{"formula": "MoSSe", "sg": "P-3m1, No. 164", "xc": "r2SCAN+rVV10", "calculated smallest direct gap [eV]": 1.701}
{"formula": "ordered Sb2Se1.5Te1.5", "sg": "P-1, No. 2", "case": "neutral Te monovacancy (V_{Te}) (6-fold site), supercell size: 30 atoms, reference: pure elements", "xc": "SevenNet-l3i5+D3(BJ) (machine-learned potential)", "formation energy [eV]": 1.11}
{"formula": "B2CS", "case": "ultrathin sheet", "xc": "r2SCAN+rVV10", "ionization potential [eV]": 4.93}
{"formula": "ordered Sn0.5Ge0.5S2", "sg": "I41/a, No. 88", "case": "ultrathin sheet, 3L", "xc": "DFT (LDA)", "cleavage energy [J/m²]": 0.23}